Simulation summary

Q: What does r2SCAN give for the Ge–Zn complex (Ge<sub>Al</sub>–Zn<sub>Al</sub>) in α-aluminum(III) oxide (charge 0, atom: Ge with 6 O at 1.89 to 1.91 Å, part of the defect)?
A: The ground-state Bader charge of Ge is 2.53 e.